Calculated properties

Compound; System; Functional; Remark; Impurity segregation energy at the most favourable site with respect to a substitutional lattice site in bulk CuAl2 (negative = exothermic) [eV]
P on the Al sublattice at the Σ5 (310)[001] symmetric tilt GB of θ-phase CuAl2; one impurity atom per 0.91 nm²; RPBE; not checked against measurements; -0.50